DFT results

RPA@r2SCAN run on MoTaC2 (P4/mmm, No. 123) finished: TaC–MoC mixing energy (Fm-3m endmembers as reference) = 5.886 meV per atom
RPA@r2SCAN run on Mo3TaC4 (Pm-3m, No. 221) (remark: doubtful: the cell and its end members may not have kept one structure) finished: TaC–MoC mixing energy (Fm-3m endmembers as reference) = 1.020 meV per atom
PBEsol run on Ta3MoC4 (Pm-3m) (remark: doubtful) finished: TaC–MoC mixing energy (Fm-3m endmembers as reference) = -2.494 meV per atom